Computed values

Formula  System  Theory  Remark  lg of the substrate-to-substrate uptake rate ratio, W(110) divided by SiO2, T = 150 °C  lg of the substrate-to-substrate uptake rate ratio, W(110) divided by SiO2, T = 250 °C  lg of the substrate-to-substrate uptake rate ratio, W(110) divided by SiO2, T = 350 °C
bare W(110) versus amorphous SiO2 with 4.1 OH per nm²  initial uptake of (cyclopentadienyl)tris(dimethylamido)hafnium after the inhibitor 1-hexyne (100 Pa; a full layer wherever it stays), precursor at 10 Pa  transition-state theory on rev-vdW-DF2//r2SCAN+rVV10 (no better than guessing on published processes)  this method missed its lab check on sticking probabilities; first steps on ideal surfaces, not a film's selectivity; one patch of a glass that a learned potential made; the slab has a lower form; this approach missed its lab check on selectivity; uptake on W(110) is rough  -69.1  -58.0  -50.4